compound, space group, system, theory, remark, defect formation energy [eV]
WTa5, Cmmm, "neutral vacant Ta site (next to 12 Ta and 2 W), 24-atom simulation cell, Ta-rich chemical potentials", TM, doubtful: it includes the strain energy of another functional's geometry, 3.96